r2SCAN run on LuIr2Si (space group I4_1/amd, no. 141) finished: calculated band gap = 0.0 eV